Calculated properties

orthorhombic calcium manganite (space group Cmcm, #63); r2SCAN+U shifted to the HSE06 gap; computed blueshift of the absorption onset from the bandgap: 0.46 eV; direct absorption edge (α = 10 μm⁻¹): 2.60 eV; coefficient of direct absorption for 589 nm light: 0.00 per μm; maximum theoretical PV efficiency for a 0.5-micrometer-thick absorber (direct absorption only): 11.2 %
monoclinic iodine monochloride (space group P21/c, #14); r2SCAN+rVV10; formation energy per atom: -0.25 eV/atom; vs lab value: formation enthalpy = -8.44 kcal/mol (α, 298 K)
cubic Ba4AgSn3O12 (space group Im-3m, #229); r2SCAN; absolute local spin moment on Ag including SOC: 0.31 Bohr magnetons
triclinic C12H9ClMnN8 (space group P-1, #2); r2SCAN+rVV10; stiffness matrix element C24: 2.8 GPa; stiffness matrix element C25: 0.0 GPa; stiffness matrix element C26: 5.5 GPa; stiffness matrix element C34: 1.8 GPa; stiffness matrix element C35: -3.1 GPa; stiffness matrix element C36: 0.6 GPa
trigonal AgScTe2 (space group P-3m1, #164); HSE06; computed band gap: 0.82 eV
tetragonal TlAgSrF6 (space group P42nm, #102); r2SCAN; F 2p PDOS per atom integrated over occupied states: 5.7; centroid of the occupied F 2p PDOS (E_VBM = 0): -3.68 eV
Y2RhIrAl4 (space group Amm2); r2SCAN; formation energy per atom: -0.90 eV/atom
KCuFeCl5 (space group C2/c); r2SCAN+U+rVV10; effective mass of holes at 12° to the c-axis: 1.6 mₑ; mh* (∥ b): 2.3 mₑ; valence-band hole effective mass at an angle of 12° to the reciprocal axis a*: 6.4 mₑ
trigonal KPaV2O8 (space group P-3m1, #164); r2SCAN; V 3d PDOS per atom integrated over occupied states: 2.9; centroid of the occupied V 3d PDOS (E_VBM = 0): -2.65 eV; O 2p PDOS per atom integrated over occupied states: 4.7; centroid of the occupied O 2p PDOS (E_VBM = 0): -1.72 eV
monoclinic RaEuBr4 (space group C2/c, #15); r2SCAN+rVV10; μ0M: 0.38 T
orthorhombic Cr2MnFe (space group Pmmm, #47); r2SCAN; NN Cr–Fe separation: 2.52 angstrom; NN Cr–Mn separation: 2.52 angstrom
orthorhombic Pd2CuGe (space group Cmcm, #63); r2SCAN (remark: metallic, and in good metals electrons carry most of the heat); ratio of bulk modulus to shear modulus: 4.80; vl: 4.47 km s⁻¹; transverse sound velocity: 1.81 km s⁻¹; vm: 2.04 km s⁻¹; T_Debye: 252 K; minimum lattice thermal conductivity: 0.77 W/m-K